{"compound": "TiTaNbMo₆", "space_group": "No. 42", "method": "r2SCAN+SOC", "density of electronic states g(E) within roughly 0.4 eV on either side of the Fermi level [states/eV per atom]": 0.684}
{"compound": "K2Ni3S4", "space_group": "Fddd", "system": "(010) surface, 5.0 Å film", "method": "CHGNet 0.3.0 (machine-learned potential)", "γ_surf [J m-2]": 0.41}
{"compound": "Nb₂TiSnS₄Se₄", "space_group": "No. 12", "method": "r2SCAN+rVV10", "density of electronic states g(E) within roughly 0.4 eV on either side of the Fermi level [states/eV per atom]": 0.365, "formation energy referenced to the P-3m1 phases of NbSnS₂Se₂ and NbTiS₂Se₂ [meV/atom]": 24.26}
{"compound": "ordered In₀.₅Al₀.₅Te(11-20) surface", "space_group": "No. 160", "system": "film 10.1 angstroms in thickness", "method": "PBEsol", "CBM depth below vacuum [eV]": 4.37}
{"compound": "Nb₅Au", "space_group": "No. 2", "method": "SevenNet-0 (machine-learned potential)", "remark": "doubtful: it relaxed to a cell whose proportions differ from the given one's by over 8%", "mean atomic volume [Å³ per atom]": 18.3}
{"compound": "NdTe", "system": "(001)-cut slab, t ≈ 10 Å, outermost Nd atoms replaced with Mn", "method": "HSE06", "net spin moment [μB per atom]": 2.23}
{"compound": "SrRhO6At", "space_group": "P312", "system": "neutral H interstitial, 27-atom cell", "method": "r2SCAN", "total magnetic moment per cell [μB]": 1, "largest atomic spin magnetic moment [μB]": 0.344}
{"compound": "CaAg₂SnS₄(100) surface", "space_group": "No. 121", "system": "film 9.2 angstroms in thickness", "method": "optB88-vdW", "remark": "doubtful: it includes the strain energy of another functional's geometry", "γ_surf [J m-2]": 0.79}